Formula; Case; Functional; Remark; Shortest adsorbate-to-substrate Si–Ru bond distance [Å]; Shortest Si-Si bond length at the adsorbate/surface interface [Å]; Shortest adsorbate-to-substrate H–Ru bond distance [Å]; r_max(Si–H), adsorbate-internal bonds [Å]; d_Si–Si of the adsorbed species [Å]
Si2H6 adsorbed on Ru/Si-terminated CsCl-type RuSi(110) precovered with 3.1 PF3 per nm²; cell cross-section 0.97 nm^2; rev-vdW-DF2; "an adsorbate has partly split; it may split as it lands"; 2.41; 2.83; 1.73; 1.68; 2.82